DFT results

At the r2SCAN+rVV10 level, the scandium ruthenium phosphide ScRu2P2 (I4/mmm, No. 139) (remark: doubtful: it includes the strain energy of another functional's geometry) shows a formation energy per atom of -1.05 eV atom⁻¹.
According to MACE-MPA-0 (machine-learned potential), Ta4CoFe3 (I4/mmm) has a formation energy per atom of -0.14 eV atom⁻¹.